Simulation summary

r²SCAN-D4//ωB97X-D3(BJ) run on unimolecular gas-phase decomposition of W(CO)5(NH3) to W(CO)4(NH3) + CO (remark: not checked against measurements) finished: ΔE_diss(0 K) = 1.97 eV
RPBE on rescaled r²SCAN geometries run on Ir (Fm-3m), bound vacancy–oxygen pair, equilibrium vacancies, 1 bar H2O + 1 bar H2, compound formation excluded (remark: not checked against measurements) finished: log₁₀ ceq (dissolved O atoms per host atom, T = 100 °C) = -59.2, log₁₀ ceq (dissolved O atoms per host atom, T = 400 °C) = -33.4, log₁₀ ceq (dissolved O atoms per host atom, T = 800 °C) = -21.3
ωB97X-D3(BJ) run on gaseous ZnHI, name: hydridoiodozinc finished: zinc–hydrogen distance = 1.528 Å, zinc–iodine distance = 2.411 Å, bond angle ∠(H–Zn–I) = 180 deg
r²SCAN run on a-InGaZnO (In:Ga:Zn = 1:1:4), Zn atom (bonded to 4 O; 3.67 Å from the defect) at an O vacancy holding one H (charge -1; as H on metal; the missing O was bonded to 2 Ga and 1 Zn; nearest metals Ga at 1.8 Å, Zn at 1.9 Å, Ga at 2.7 Å, Ga at 3.1 Å and Ga at 3.4 Å) (remark: not checked against measurements; a learned potential made the glass; it may ionize in a larger cell; metals trap two of the electrons, and in HSE06 such forms are almost never as stable as charge +1; without the cell's charged background, about 0.2 eV higher per unit of positive charge; with the core hole its sign may differ) finished: initial-state Zn 1s binding energy relative to the average for zinc in the defect-free film = -0.14 eV, initial-state Zn 1s core-level binding energy shift relative to the same atom in the defect-free structure = -0.07 eV